[HSE06] MoRh2Al (I4/mmm): density of states within about 0.2 eV of the Fermi level = 0.366 states/eV per atom, spin polarisation near the Fermi level = 35.38 %, largest spin moment on one atom = 0.536 μB
[HSEsol] YHfIr2Al (I-4m2), on the lattice of YTiIr2Al: density of states within about 0.2 eV of the Fermi level = 0.529 states/eV per atom
[LDA] W4Ru (I4/m): density of states within about 0.2 eV of the Fermi level = 0.863 states/eV per atom
[optB88-vdW] Pb3Si2 (R-3m): density of states within about 0.2 eV of the Fermi level = 0.187 states/eV per atom
[HSEsol] RuIr (P4/nmm), on the lattice of RuNi: density of states within about 0.2 eV of the Fermi level = 0.621 states/eV per atom, mean Fermi velocity = 8.707 10⁵ m/s
[r2SCAN+rVV10] TaNi2Ag (P4/mmm): density of states within about 0.2 eV of the Fermi level = 0.886 states/eV per atom, mean Fermi velocity = 2.777 10⁵ m/s
[r2SCAN] MgSc2C2 (P-3m1): density of states within about 0.2 eV of the Fermi level = 0.045 states/eV per atom
[r2SCAN+rVV10] L21 TiPd2In: density of states within about 0.2 eV of the Fermi level = 0.807 states/eV per atom, mean Fermi velocity = 3.198 10⁵ m/s
[optB88-vdW] WP (I41md): density of states within about 0.2 eV of the Fermi level = 0.564 states/eV per atom, mean Fermi velocity = 4.499 10⁵ m/s, energy relative to the Pnma structure = 11.79 meV/atom
[SCAN+rVV10] Y6Al2C (Fm-3m) (remark: doubtful: the average over energy may be far from the value at the Fermi level itself, and can even change the other way): density of states within about 0.2 eV of the Fermi level = 0.670 states/eV per atom
[r2SCAN+D3(BJ)] AgGaSSe (R3m): density of states within about 0.2 eV of the Fermi level = 0.466 states/eV per atom
[rev-vdW-DF2] SnSiGe2 (R3m), -1.5% biaxial strain in the (0001) plane: density of states within about 0.2 eV of the Fermi level = 0.074 states/eV per atom, energy relative to the unstrained cell = 4.932 meV/atom, mean in-plane stress, positive in tension = -2.037 GPa
[r2SCAN] Zn5SSe2Te2 (R3m): density of states within about 0.2 eV of the Fermi level = 0.216 states/eV per atom
[WC] TiCoAl (I4mm), -1.5% uniaxial strain along [001]: density of states within about 0.2 eV of the Fermi level = 0.973 states/eV per atom, mean Fermi velocity = 2.195 10⁵ m/s
[GAM] Au4Al (Cmmm): density of states within about 0.2 eV of the Fermi level = 0.274 states/eV per atom
[rMS-RPBEl] Ca2LaY (P4mm): density of states within about 0.2 eV of the Fermi level = 1.463 states/eV per atom, mean Fermi velocity = 1.657 10⁵ m/s
[OFR2] Y5Ge (C2/m) (remark: doubtful: the average over energy may be far from the value at the Fermi level itself, and can even change the other way): density of states within about 0.2 eV of the Fermi level = 1.365 states/eV per atom
[optB88-vdW] SrFeRhP2 (I-4m2): density of states within about 0.2 eV of the Fermi level = 0.423 states/eV per atom, shear modulus (Hill average) = 47.75 GPa, Young's modulus (Hill average) = 122.5 GPa, elastic constant C11 = 205.3 GPa, elastic constant C12 = 79.94 GPa, elastic constant C13 = 56.11 GPa
[MS0] NbAu2 (P6/mmm), at 12 GPa: density of states within about 0.2 eV of the Fermi level = 0.267 states/eV per atom, mean Fermi velocity = 7.463 10⁵ m/s
[BEEF-vdW] 2H-NbSe2 (P63/mmc): density of states within about 0.2 eV of the Fermi level = 0.972 states/eV per atom
[rSCAN] TiFe2Cr (P4/mmm) (remark: doubtful): density of states within about 0.2 eV of the Fermi level = 0.755 states/eV per atom, mean Fermi velocity = 2.827 10⁵ m/s, spin polarisation near the Fermi level = 30.87 %, largest spin moment on one atom = 2.456 μB
[revTPSS] Ti2Rh (I4/mmm), -3% uniaxial strain along [001]: density of states within about 0.2 eV of the Fermi level = 0.495 states/eV per atom, mean Fermi velocity = 3.929 10⁵ m/s, energy relative to the unstrained cell = 9.614 meV/atom, uniaxial stress, positive in tension = -6.080 GPa
[HSE06] TaPd2 (I4/mmm): density of states within about 0.2 eV of the Fermi level = 0.318 states/eV per atom, mean Fermi velocity = 5.894 10⁵ m/s, shear modulus (Hill average) = 72.42 GPa, Young's modulus (Hill average) = 196.4 GPa, elastic constant C11 = 279.5 GPa, elastic constant C12 = 244.1 GPa
[optB88-vdW] ZrAuGa2 (P4/mmm): density of states within about 0.2 eV of the Fermi level = 0.378 states/eV per atom, mean Fermi velocity = 6.139 10⁵ m/s
[r2SCAN+SOC] SrMgAu2Sn2 (P-3m1), on the lattice of SrMgAu2Ga2: density of states within about 0.2 eV of the Fermi level = 0.335 states/eV per atom
[MS1] TaFePtPd (I-4m2), +2% biaxial strain in the (001) plane, other dimensions held: density of states within about 0.2 eV of the Fermi level = 0.496 states/eV per atom, mean Fermi velocity = 3.881 10⁵ m/s, spin polarisation near the Fermi level = -33.26 %, largest spin moment on one atom = 2.311 μB, energy relative to the unstrained cell = 17.91 meV/atom, mean in-plane stress, positive in tension = 9.515 GPa
[HSEsol] Zn4Cu2Ga (I4/mmm): density of states within about 0.2 eV of the Fermi level = 0.206 states/eV per atom
[PBEsol] HfNb (P21/m): density of states within about 0.2 eV of the Fermi level = 1.353 states/eV per atom, mean Fermi velocity = 2.977 10⁵ m/s, shear modulus (Hill average) = 39.13 GPa, Young's modulus (Hill average) = 107.1 GPa, Drude plasma energy (mean over directions) = 5.203 eV, resistivity times mean free path, ρλ (mean over directions) = 7.591 10⁻¹⁶ Ω m²
[LDA] Ti2Si (Immm), on the lattice of Ti2Ga: density of states within about 0.2 eV of the Fermi level = 0.806 states/eV per atom, mean Fermi velocity = 3.096 10⁵ m/s
[r2SCAN] Sc3CoAl3Ge2 (P-62m): density of states within about 0.2 eV of the Fermi level = 0.296 states/eV per atom
[r2SCAN+SOC] Co2Sn3Pb (Fmm2), at 2 GPa: density of states within about 0.2 eV of the Fermi level = 0.485 states/eV per atom
[r2SCAN] A15 Nb3Rh, +1% uniaxial strain along [110], other dimensions held: density of states within about 0.2 eV of the Fermi level = 0.655 states/eV per atom, energy relative to the unstrained cell = 1.690 meV/atom, uniaxial stress, positive in tension = 3.195 GPa